CH3O on Al-terminated theta-CuAl2(001), 1.46 nm² of surface per periodic cell; r2SCAN+rVV10//rev-vdW-DF2 (remark: not checked against measurements; the surface itself rearranges; may be far too high, as forms that rebuild the surface were set aside); E_f/adsorbate (mean) at 9.6 per nm², gas references CH4, H2O and H2 -0.21 eV; E_f/adsorbate (mean) at 10.9 per nm², gas references CH4, H2O and H2 -0.07 eV